Mn2In2O7 in Fd-3m / r2SCAN+rVV10 / theoretical density: 6.58 g/cc / ΔE vs. competing phases: -21 meV per atom / cohesive energy (E_coh): 4.95 eV per atom
ZrNi4As2 in P42/mnm / DFT (r2SCAN) / theoretical density: 8.58 g/cc / ΔE vs. competing phases: -14 meV per atom / cohesive energy (E_coh): 4.86 eV per atom / DOS at E_F: 0.74 per eV per atom
Sm2PdGa3 in Cm / DFT (r2SCAN) / theoretical density: 8.23 g/cc / ΔE vs. competing phases: 31 meV per atom / DOS at E_F: 0.46 per eV per atom
2H-barium nickel trioxide / DFT (r2SCAN) / theoretical density: 6.13 g/cc / ΔE vs. competing phases: -106 meV per atom / cohesive energy (E_coh): 5.00 eV per atom
cubic ordered Mg0.75Zn0.25S in P-43m / DFT (r2SCAN) / theoretical density: 2.53 g/cc / ΔE vs. competing phases: 35 meV per atom / cohesive energy (E_coh): 3.77 eV per atom
tetragonal InO (indium(II) oxide) in I4/mmm / r2SCAN+rVV10 / theoretical density: 6.03 g/cc / ΔE vs. competing phases: 21 meV per atom / cohesive energy (E_coh): 4.32 eV per atom
dimorphite (As4S3) in Pnma / r2SCAN+rVV10 / theoretical density: 3.55 g/cc / ΔE vs. competing phases: 16 meV per atom / cohesive energy (E_coh): 3.19 eV per atom; vs expt.: density 3.58 g/cm³ (dimorphite (II), natural mineral)
Nb5Al2C3 in R-3m / DFT-PBEsol / theoretical density: 6.75 g/cc / ΔE vs. competing phases: -16 meV per atom / DOS at E_F: 0.32 per eV per atom